First-principles data

Within DD-RSH-CAM, LiMgCd4Zn5InS12 (P2/m, monoclinic) (against: water) is found to have a calculated band gap by DD-RSH-CAM of 3.37 eV.
YGa6 (P4/nbm, tetragonal) was studied in r2SCAN, where its density equals 6.38 g/cm³, its cohesive energy equals 3.37 eV/atom and its states at Fermi level equals 0.146 per eV per atom.
Na5SiP3 (P21/c) was studied in r2SCAN, where its bulk modulus equals 33 GPa.
LiPa3O8 (Pm-3m, cubic) was studied in r2SCAN, where its formation energy equals -3.70 eV per atom.